DFT results

## Si(100)-(2×1), with one NH2 and one H on each dimer, and every NH2 on the same side of the row
HSE06 ΔSCF on r2SCAN+rVV10 geometries results
core-level Si 2p3/2 binding energy (interior line, about 6 Å deep, from the vacuum level, calibrated to one measured line): 103.36 eV

## α-cristobalite SiO<sub>2</sub>(101) surface with 4.9 single silanol groups per nm², Si atom (in C4H11OSi; bonded to O and 2 C, and to O of the surface) of the adsorbed product of the step O-H* + SiMe3(OEt) → O-SiMe2(OEt)* + CH4, adsorbate coverage of 0.61 per nm²
HSE06 ΔSCF on r2SCAN+rVV10 geometries results
remark: its lab check passed, but had no case like this; the product may have lower forms
core-level Si 2p3/2 binding energy (from the vacuum level of the adsorbate-free surface, calibrated to one measured line): 107.64 eV
core-level Si 2p3/2 binding-energy shift (relative to the substrate's own line): -1.05 eV